When the (001) facet of alpha-MoSi2 is calculated with r2SCAN, the surface energy is 2.46 J/m2.
We ran r2SCAN on the (221) facet of TaMn3 (space group Fm-3m, #225) and found that its surface energy is 2.14 J/m2.
When the (001) facet of Gd3GaO (space group Pnma, #62) is calculated with r2SCAN, the surface energy is 1.07 J/m2.
When the (011) surface of Cr8O21 (space group P-1) is calculated with r2SCAN, the surface energy is 0.35 J/m2.
We ran r2SCAN on the (0001) surface of Ca3Lu4O9 (space group R3) (remark: may be polar) and found that its surface energy is 1.52 J/m2.
When the (023) surface of AlTi2O5 (space group Cmcm) is calculated with r2SCAN, the surface energy is 0.95 J/m2.
We ran r2SCAN on the (1-10) facet of CdSnGeSbP (space group P1, #1) and found that its surface energy is 0.47 J/m2.
We ran r2SCAN+U on the (130) facet of C-type FeP3O9 (remark: may be polar) and found that its surface energy is 1.04 J/m2.